Calculated properties

With r²SCAN+rVV10, we obtain for an O atom (bonded to C, and to Si of the surface) of intact adsorbed acetylacetone (enol) on dried a-SiO2 slab with a free OH coverage of 1.4 nm⁻² and strained Si exposed at the surface (at a coverage of 0.69/nm²) (remark: one small patch, and a learned potential made the glass; the surface is metastable, as it has a lower form; at best metastable, as a reacted form is lower) a bond length d(O-C) of 1.30 Å, an adsorbate–substrate bond distance d(O–Si) of 1.72 Å and a z − z(top heavy atom of the adsorbate-free surface) of 0.0 Å.
With r²SCAN+rVV10, we obtain for an O atom (bonded to C, and to Hf of the surface) of intact adsorbed EtCOOH on OH-terminated amorphous HfO2 (6.7 OH nm⁻²) (at a coverage of 0.84/nm²) (remark: one small patch, and a learned potential made the glass) a bond length d(O-C) of 1.23 Å, an adsorbate–substrate bond distance d(O–Hf) of 2.34 Å and a z − z(top heavy atom of the adsorbate-free surface) of -1.4 Å.